Computed values

Measurements on ZrO2 (tetragonal, P42/nmc) find a mean surface energy of 0.9 J/m² (powder, nanostructure, surface enthalpy, nanocrystalline, area from XRD crystallite size, oxide melt solution calorimetry). According to GGA-PBEsol, the (100) surface of ZrO2 [P42/nmc] (3.6 Å film) has a surface energy of 0.95 J/m².

At the r²SCAN level, the (110) facet of niobium nickel silicide NbNiSi [F-43m] (6.0 Å film) (remark: doubtful: it includes the strain energy of another functional's geometry) shows a surface energy of 1.98 J/m².

According to DFT-LDA, the (100) facet of titanium platinum silicide TiPtSi2 [Pmn2_1] (8.0 Å film) (remark: doubtful: it includes the strain energy of another functional's geometry) has a surface energy of 1.52 J/m².

According to GGA-PBE, the (010) surface of GaAl2P3 [Cc] (5.8 Å film) has a surface energy of 0.87 J/m².

At the PBE+U level, the (010) facet of magnesium zinc telluride Mg2Zn3Te5 [R3m] (4.4 Å film) (remark: doubtful: it includes the strain energy of another functional's geometry) shows a surface energy of 0.21 J/m².

At the PET-OMat-S (machine-learned potential) level, L10 CuNi(110) surface (12.2 Å film) shows a surface energy of 2.04 J/m².

At the AM05 level, AlTaCSi(11-20) surface [R3m] (4.5 Å film) (remark: doubtful: it includes the strain energy of another functional's geometry) shows a surface energy of 2.25 J/m².

At the r²SCAN level, In4GaAs2Sb3(010) surface [Cm] (6.7 Å film) shows a surface energy of 0.49 J/m².

At the BLYP level, the (100) facet of barium silicide BaSi [Cmcm] (7.4 Å film) (remark: doubtful: it includes the strain energy of another functional's geometry) shows a surface energy of 0.80 J/m².

At the PET-MAD-S 1.6 (machine-learned potential) level, the (010) facet of sodium indium cobalt oxide Na3In2CoO6 [C2/m] (9.4 Å film) shows a surface energy of 1.51 J/m².

At the GGA-PBEsol level, intermetallic TiPd2Zn(110) surface [P4/mmm] (9.1 Å film) shows a surface energy of 1.38 J/m².

According to MACE-MPA-0 (machine-learned potential), intermetallic NiRhCuAl(110) surface [Pmm2] (6.4 Å film) has a surface energy of 1.30 J/m².

According to GGA-PBEsol, intermetallic TiAu2(110) surface [I4/mmm] (9.7 Å film) has a surface energy of 1.42 J/m².

Measurements on HfC (phase not stated) find a mean surface energy of 2.13 J/m² (1723 K, multiphase equilibrium). According to PET-MAD-S 1.6 (machine-learned potential), the (110) surface of rock-salt HfC [Fm-3m] (4.8 Å film) has a surface energy of 3.91 J/m².

According to revPBE+D3(BJ), the (11-20) surface of InBP2 [R3m] (3.7 Å film) (remark: doubtful: it includes the strain energy of another functional's geometry) has a surface energy of 0.47 J/m².

At the DFT-LDA level, intermetallic Li3Ga2(0001) surface [R-3m] (4.6 Å film) (remark: doubtful: it includes the strain energy of another functional's geometry) shows a surface energy of 0.91 J/m².

According to GGA-PBE, the (100) facet of manganese mercury sulfide Mn2HgS3 [Imm2] (4.1 Å film) has a surface energy of 0.31 J/m².

At the PET-OMat-S (machine-learned potential) level, the (11-20) surface of Li4CaMgSi2 [R3m] (9.0 Å film) shows a surface energy of 0.69 J/m².

According to GGA-PBE, the (110) facet of titanium niobium carbide TiNbC2 [P4/mmm] (4.4 Å film) (remark: doubtful: it includes the strain energy of another functional's geometry) has a surface energy of 1.64 J/m².

According to SevenNet-0 (machine-learned potential), intermetallic CoCuAl2(110) surface [P4/mmm] (6.0 Å film) has a surface energy of 1.38 J/m².

According to PET-OMat-S (machine-learned potential), intermetallic MnFe2(010) surface [Cmmm] (4.0 Å film) has a surface energy of 2.44 J/m².

According to PET-OMat-S (machine-learned potential), intermetallic InCo(110) surface [Pm-3m] (4.3 Å film) has a surface energy of 1.00 J/m².

According to r²SCAN, Cs2FI(100) surface [P4/mbm] (17.4 Å film) (remark: doubtful: it includes the strain energy of another functional's geometry) has a surface energy of 0.15 J/m².

Experiment gives Pd (fcc, Fm-3m) a mean surface energy of 2.1 J/m². According to rVV10, the (001) surface of Pd [Fm-3m] (5.9 Å film) (remark: doubtful: it includes the strain energy of another functional's geometry) has a surface energy of 1.80 J/m².